1. tetragonal (P42/nmc) Hf0.5Zr0.5O2 with Sc on 6.25% of the cation sites and P on 6.25% of the cation sites, stress-free, one quasi-random Hf14Zr14Sc2P2O64 cell: DFT-LDA (remark: the same calculation in r2SCAN+rVV10 missed its lab check; the tetragonal cell is distorted, and is tetragonal only on average; the cell is held, and may deform if free; linear only in small fields) mean static permittivity (at fixed strain) 39.0, lowest principal static permittivity (at fixed strain) 23.9, middle principal static permittivity (at fixed strain) 38.5, highest principal static permittivity (at fixed strain) 54.6
2. the reaction Al(Me-amd)(CH3)2* → Al(Me-amd)(CH3)* + CH3* on Cu(111), Me-amd: N,N'-dimethylacetamidinate: harmonic transition-state theory on rev-vdW-DF2 (remark: this method missed its lab check on barriers) log10 of the reaction probability per collision from the gas (300 °C) -2.2
3. bare monoclinic ZrO2(-111), ordered monolayer of the carboxylic acid C12H24O2 (R-COOH → RCOO* + H*, R = undecyl, H* on a surface anion), 4.51 molecules per nm², 2 per cell: rev-vdW-DF2 (remark: not checked against measurements) reaction energy per molecule (from the uncoated surface and the gas, negative if favourable) -2.73 eV, reaction energy per area (from the uncoated surface and the gas, negative if favourable) -12.3 eV/nm²
4. amorphous InGaO_x (In/Ga = 1/5), Ga atom (bonded to 4 O; 3.19 Å from the defect) at an O vacancy holding two H (charge 0; as two H on metals; the missing O was bonded to 3 Ga; nearest metals Ga at 1.9 Å, Ga at 2.0 Å, Ga at 2.1 Å, Ga at 3.7 Å and Ga at 3.9 Å): r²SCAN (remark: not checked against measurements; a learned potential made the glass; with the core hole its sign may differ) initial-state Ga 1s binding-energy shift (relative to its element's mean in the defect-free film) 0.23 eV, initial-state Ga 1s binding-energy shift (relative to the same atom without the defect) 0.05 eV